Crystal & Symmetry & System & Functional & Bader charge of Te at the site nearest the fault plane [e] & d$_{min}$(Te–X) at the site nearest the fault plane, X = any neighboring atom [Å] & Q$_{Bader}$(Te), far from the fault [e] & Te nearest-neighbour distance far from the fault plane [Å] & V$_{rel}$ (far from the fault) [Å³] \\
\hline
Cu & Fm$\bar{3}$m & Te_Cu at the ESF on the (111) plane & r2SCAN & -0.15 & 2.619 & -0.15 & 2.62 & 13.5 \\